We ran PBEsol on PdTe$_2$ (P$\bar{3}$m1, #164) and found that its density of states N(E) averaged over approximately E$_F$ ± 0.4 eV is 0.481 states/eV per atom.

When Sn$_2$Ge$_2$C (Cm, #8) is calculated with PBE, the shortest interatomic distance is 2.016 Å.

When a Ge-on-Sb substitution (Ge$_{\mathrm{Sb}}$) in Li$_2$AgSb (Cmcm, #63) (1 out of 8) is calculated with WC (remark: doubtful), the cell spin magnetic moment is 0.498 μB and the maximum local spin moment is 0.137 μB.

We ran PBE on MoRuP(10$\bar{1}$0) (P$\bar{6}$2m, #189) (15.7 Å thick film) and found that its WF is 4.08 eV.

When a S-on-N substitution (S$_{\mathrm{N}}$) in CdZrN$_2$ (R$\bar{3}$m, #166) (1 out of 14) is calculated with PBEsol, the a-axis lattice constant is 3.332 Å, the cell length c is 16.49 Å, the mean dopant–neighbour distance over the 6 closest atoms is 2.594 Å and the per-atom volume change ΔV/V$_0$ is 4.144 %.

We ran PBEsol on AgCuIn$_4$(100) (I422, #97) (6.8 Å thick film) (remark: doubtful) and found that its density of states N(E) averaged over approximately E$_F$ ± 0.2 eV is 0.401 states/eV per atom.

When Au$_2$InGa$_2$ (P6$_3$/mmc, #194) is calculated with SevenNet-l3i5 (machine-learned potential), the formation energy from the elements is -0.25 eV per atom.

We ran PBEsol on an As-on-Sn substitution (As$_{\mathrm{Sn}}$) in A15 Nb$_3$Sn (Pm$\bar{3}$n, #223) (1 out of 8) and found that its density of states N(E) averaged over approximately E$_F$ ± 0.4 eV is 1.084 states/eV per atom.

We ran HSEsol on the (100) surface of LaSi2NbO8 (I-4m2) (6.9 Å film) and found that its CBM depth below vacuum is 4.31 eV.

We ran PBEsol on a neutral native Co interstitial (Co$_{\mathrm{i}}$) in CoNi$_3$Si$_8$ (Pm$\bar{3}$m, #221) (24-atom host supercell) and found that its density of states N(E) averaged over approximately E$_F$ ± 0.4 eV is 0.202 states/eV per atom.

We ran r2SCAN+rVV10 on a Pb-on-Al substitution (Pb$_{\mathrm{Al}}$) in C15 CaAl$_2$ (Fd$\bar{3}$m, #227) (1 out of 32) and found that its density of states N(E) averaged over approximately E$_F$ ± 0.4 eV is 0.445 states/eV per atom.

We ran PBEsol on Ba$_2$PtAuAs$_2$(11$\bar{2}$0) (P$\bar{6}$m2, #187) (4.4 Å thick film) and found that its density of states N(E) averaged over approximately E$_F$ ± 0.2 eV is 0.381 states/eV per atom.

We ran CHGNet 0.3.0 (machine-learned potential) on the (111) surface of VPt3 (Pm-3m) (4.5 Å film) and found that its surface energy γ is 0.88 J m⁻².

When a Sb-on-Ge substitution (Sb$_{\mathrm{Ge}}$) in LaAl$_2$Ge$_2$ (P$\bar{3}$m1, #164) (1 out of 12) is calculated with PBE, the substitution energy E$_{sub}$ is 0.36 eV.

When Mg4GeSiO8 (P3m1) is calculated with PBE0@PBE, the calculated widest DOS gap near the Fermi level E$_F$ is 6.368 eV and the calculated HOMO-LUMO gap is 6.368 eV.

We ran SevenNet-l3i5 (machine-learned potential) on a neutral native C interstitial (C$_{\mathrm{i}}$) in GeSi$_4$C$_4$Sn (Cm, #8) (30-site supercell, all Δμ = 0 relative to the elemental phases) and found that its energy of formation is 2.28 eV.